First-principles data

Crystal	Symmetry	Theory	Remark	Calculated band gap [eV]
RaPr2PdO5	P4/mbm	HSE	4f levels left out	4.03
CaAg4Br8	No. 166	HSE	-	0.00